Computed values

## monoclinic InGaZnO4 (space group P2/m), iron incorporated on the gallium sublattice, Ga and Zn ordered in rows, charge 0, spin 5/2, about Cs symmetry, nucleus: In with 6 O at 2.15 to 2.21 Å, 3.62 Å from the atom with the most spin, mean of 2 alike
r²SCAN on HSE06 geometries results
remark: the isotropic part lacks core polarization
¹¹⁵In isotropic hyperfine constant: 4.32 MHz
axial component of the ¹¹⁵In hyperfine tensor, (A∥ − a_iso)/2: 0.71 MHz

## atomic H adsorbed on Ru(10-15) precovered with 2.4 (Cp) per nm², 1.69 nm² cell
rev-vdW-DF2 results
remark: the search may have missed a lower arrangement of the layer
net adsorbate charge (Bader partitioning of the electron density): -0.27 e
work function change upon adsorption, ΔΦ: 0.03 eV
wavenumber of the stiffest harmonic adsorbate mode: 1295 cm-1